Simulation summary

compound & case & method & remark & E$_{sol}$ (ref. free Cr atom) [eV] \\
\hline
interstitial metal atom, Cr, in a-SiN:H with hydrogen concentration of 20 at.% & defect charge 0, energetically preferred site of each cell, arithmetic mean over cells & HSE06 on r2SCAN geometries & not checked against measurements; the glass is a bond-switching model; the guest binds to a flaw of the glass in some cells & -2.38 \\